{"formula": "Li4PH", "sg": "I41/a", "case": "(001) surface, 12.1 Å film", "xc": "MS2", "EA [eV]": 1.8}
{"formula": "ordered Cd0.5Hg0.5S(100)", "sg": "Pmn2_1", "case": "12.7 Å thick layer", "xc": "r²SCAN", "surface energy [J/m²]": 0.3}
{"formula": "Cs2HfF6", "sg": "P-3m1", "xc": "PET-MAD-S 1.6 (machine-learned potential)", "formation enthalpy [eV per atom]": -3.7}
{"formula": "rutile MnF2", "sg": "P42/mnm", "case": "O substituting for F, 1 in 16", "xc": "RPBE", "remark": "doubtful", "total spin moment per cell [Bohr magnetons]": 0.999}
{"formula": "fcc La(001)", "sg": "Fm-3m", "case": "20.6 Å thick layer", "xc": "DFT-LDA", "vacuum work function [eV]": 3.0, "expt.": "La (A3 (hexagonal), P63/mmc): work function 3.3 eV (thermionic emission)"}
{"formula": "antiferrodistortive SrTiO3", "xc": "GGA-PBE", "a-axis length [angstrom]": 5.555, "c [angstrom]": 7.893, "density ρ [g/cm³]": 5.003, "mean distance to the closest neighbouring atom [angstrom]": 2.111, "mean interatomic distance between titanium and its 6 nearest neighbouring atoms [angstrom]": 1.972, "expt.": "a = 5.51, c = 7.798 Å (tetragonal, below 105 K); SrTiO3 (Pm-3m): density 5.123 g/cm³ (298 K)"}
{"formula": "W2Mo(001)", "sg": "I4/mmm", "case": "18.9 Å thick layer", "xc": "r²SCAN", "remark": "doubtful: it includes the strain energy of another functional's geometry", "surface energy [J/m²]": 4.4}
{"formula": "wurtzite SiC(10-10)", "case": "13.4 Å slab, dangling bonds saturated with H", "xc": "GGA-PBE", "valence band maximum below the vacuum level [eV]": 4.9}